Co2AgAl4 (R3m), Pt_Co (3-fold site), 1/8 substitution | LDA | D(E) averaged from about 0.4 eV below to about 0.4 eV above EF: 0.640 states/eV per atom | spin polarisation near the Fermi level: -18.61 % | M_tot per cell: 4.237 μ_B | maximum site-projected spin moment: 0.810 μ_B
YCoGe2 (Cmcm), (100) surface, 8.2 Å film | r²SCAN+rVV10 | workfunction: 3.92 eV
In6Ga2As7Sb (Cm), neutral Sb-on-In antisite (site 3 of 6), 48-atom cell | mBEEF (remark: doubtful) | M_tot per cell: 0.445 μ_B | maximum site-projected spin moment: 0.042 μ_B
Mg3WPt12 (P4/mmm), Ca_Mg (site 1 of 2), 1/6 substitution | r²SCAN | a: 3.956 Å | lattice constant c: 15.74 Å | average bond length at the dopant site (12 nearest neighbors): 2.839 Å | change in cell volume per atom: 1.344 %
CoPdAs6 (C2/m), O_i[0], 32-atom host supercell | TASK (remark: doubtful) | D(E) averaged from about 0.4 eV below to about 0.4 eV above EF: 0.335 states/eV per atom
6R-TaS2 (R3m), I substituting for S (site 1 of 4), 6.25% I | r²SCAN+rVV10 | a: 3.373 Å | lattice constant c: 36.78 Å | average bond length at the dopant site (3 nearest neighbors): 2.868 Å | change in cell volume per atom: 4.009 %
ordered Zr0.5Ti0.5O2(100) surface (P-421m), t_film = 4.7 Å | HSE | valence band maximum below the vacuum level: 8.85 eV
Y8Sb3PTe4 (R-3m), neutral Te vacancy (site 1 of 2), 32-atom cell | r²SCAN | average outward displacement of the defect's nearest neighbors: 0.057 Å | maximum atomic displacement in the host lattice: 0.066 Å